Simulation summary

With PBEsol+D3(BJ), we obtain for CdMgSSe (space group P3m1) a cell volume per atom of 24.5 Å³ per atom.
With HSE12s, we obtain for Pd3Hg (space group I4/mmm) a cell volume per atom of 16.2 Å³ per atom.